{"compound": "SiCl3 on Si-terminated CoSi2(111)", "method": "rev-vdW-DF2", "smallest bond length between Si of the adsorbate and Co of the surface [Å]": 2.29, "intra-adsorbate Cl–Si bond length [Å]": 2.10}
{"compound": "Co(0001) with adsorbed SiH3Cl and no other surface species or termination layer", "system": "coverage 1.19 per nm², reacted: split into SiH2Cl (on Co) and H (on Co), 1 Si-H bond opened", "method": "vdW-DF2", "shortest Si_ads–Co_surf bond distance [Å]": 2.26}